formula  symmetry  system  method  remark  result
InBP2  P-4m2, No. 115  -  PBEsol+D3(BJ)  -  ΔE_f 0.05 eV/atom
Al3SbAs2  P3m1, No. 156  -  PET-OMAD-S (machine-learned potential)  -  isotropic shear modulus μ (Hill approximation) 32.63 GPa; Young's modulus (Voigt–Reuss–Hill average) 82.97 GPa; c11 107.5 GPa; c12 38.29 GPa; c13 32.97 GPa; c33 121.4 GPa
ZrGe  Fm-3m  -  DFT-LDA  -  theoretical density 7.048 g/cm³; mean nearest-neighbour distance 2.683 angstrom; lattice parameter along the a axis 5.365 angstrom; average nearest-neighbor distance at the 6-coordinate Ge site 2.683 angstrom
Mo2S2SeTe  P3m1, No. 156  +3% biaxial strain in the (0001) plane, other dimensions held  GW (G0W0@LDA)  doubtful  calculated band gap 0.60 eV
LiCaAlAs2  Pmmm  -  GGA-PBE  -  ΔE_f -0.27 eV/atom
zinc-blende ZnS  F-43m, No. 216  -2% biaxial strain in the (111) plane  GGA-PBE  -  strain energy per atom 8.071 meV atom⁻¹; mean in-plane stress (negative in compression) -3.119 GPa
SnSiO4  Cmmm, No. 65  -  rev-vdW-DF2  -  volume per atom 10.3 Å^3/atom
Zn4Ta2O9  P-3c1  -1% biaxial strain in the (0001) plane  r²SCAN  -  calculated band gap 3.66 eV
Mn2NiAuPb2  R3m, No. 160  -  PET-OMat-S (machine-learned potential)  -  volume per atom 20.7 Å^3/atom
rock-salt titanium nitride  Fm-3m, No. 225  -  r²SCAN  -  DOS within ~0.2 eV of E_F 0.408 states/eV per atom; mean Fermi speed 7.307 10⁵ m/s
YZrPt2  Amm2, No. 38  -  GGA-PBEsol  -  volume per atom 19.9 Å^3/atom
VWN2Se2  P4/mmm, No. 123  -1.5% biaxial strain in the (001) plane  r2SCAN+rVV10  -  highest spin magnetic moment among all atomic sites 1.457 Bohr magnetons
ZnAl  Cm, No. 8  +0.5% biaxial strain in the (001) plane  GGA-PBE  -  maximum first-shell bond length around zinc 2.852 angstrom; (001) out-of-plane strain -0.846 %
Pb3HfZr2O9  Cmmm  -  DFT-LDA  doubtful  harmonic average of the effective mass of holes over crystal directions 0.488 m_0
In3V3N8  Pm  +2.4% biaxial strain in the (001) plane  GGA-PBE  -  lattice parameter along the a axis 8.336 angstrom; lattice constant b 3.419 angstrom; lattice constant c 8.271 angstrom; theoretical density 4.745 g/cm³; mean nearest-neighbour distance 1.889 angstrom; d_min(N–first shell) 1.712 angstrom
Hf4WSi5  R-3m, No. 166  at 9 GPa  r²SCAN  -  DOS within ~0.2 eV of E_F 0.235 states/eV per atom